isolated Cu atom adsorbed at the B-type ledge of Pt(111) (triangular microfacet geometry) by r²SCAN+rVV10 (remark: this method missed its lab check on barriers; the slab's magnetism may be an artefact) -> upper-terrace diffusion barrier (hopping) 0.182 eV, diffusion barrier for hopping along the lower step edge 0.309 eV, step-edge crossing barrier for a downward hop, referenced to the adatom at the upper edge 0.524 eV, saddle-point energy for hopping down the step relative to the terrace-diffusion saddle point 0.332 eV, interlayer diffusion barrier by the exchange (push-out) mechanism, from the upper step edge 0.777 eV, Schwoebel barrier for exchange at the step edge (descent saddle less terrace saddle) 0.585 eV
fluorinated α-Al₂O₃ (0001) surface with an F coverage of 15.3 nm⁻², reaction Al(C2H5)3* → Al vacancy + Al(C2H5)3(g) at a top Al atom (originally bonded to 3 O and 3 F), 1.37 nm² cell by HSE06-D3(BJ)//r²SCAN+rVV10 (remark: not checked against measurements) -> E_des(etch product) 0.99 eV
diamond (carbon), substitutional osmium, net spin 0 μB at charge 0 and 1 μB at charge -1 by r2SCAN (remark: one charge would lose its carrier to a band; the carrier changes its orbital on the way; such barriers missed their lab check, and real ones can be far lower) -> classical e⁻ capture barrier (CCD curve crossing, q_initial = 0) 0.18 eV
adsorbed C₂H₆ on β-Si₃N₄(0001) with surface densities of 6.0 nm⁻² NH₂ and 6.0 nm⁻² NH, coverage 0.67 per nm², intact by rev-vdW-DF2//r²SCAN+rVV10 (remark: not checked against measurements) -> electronic adsorption energy ΔE_ads, exothermic negative -0.19 eV